DFT results

crystal, space group, theory, enthalpy of formation [eV atom⁻¹]
Y10Al4Ge11, C2/m, DFT-r2SCAN, -0.82
Sc4CSe2S, P2/m, DFT-r2SCAN, -1.71
Cm2(C2O4)3·6H2O, P-1, r²SCAN+rVV10, -1.51
SrIn2TiF8, P2/m, r²SCAN+U+rVV10, -3.11
MgInSn4, P21/c, DFT-r2SCAN, 0.11
NdMgGa, P-62m, DFT-r2SCAN, -0.56
Mg2PdIn8, P4/mmm, DFT-r2SCAN, -0.16
Y3Ga4Si2, C2/m, DFT-r2SCAN, -0.75
NiPt3, Pmmn, DFT-r2SCAN, -0.01
CoAuTe4, P2/m, r²SCAN+rVV10, -0.13
ScNb2Ni9, P4/mmm, DFT-r2SCAN, -0.26
BaPd2InSb, P4/nmm, DFT-r2SCAN, -0.81